First-principles data

We ran HSE06 (partly with r2SCAN force constants) + T-matrix and Boltzmann transport on Se on O's site in monoclinic HfO2 [P21/c] (threefold O site, neutral, Se relaxed off the site, averaged over directions) (remark: the same calculation in r2SCAN missed its lab check; the host's anharmonic force constants fit less well than usual) and found that its critical defect concentration for a 10% drop in κL at 300 K is 3.8e+19 per cm³ and its critical defect concentration for a 50% drop in κL at 300 K is 6.1e+20 per cm³.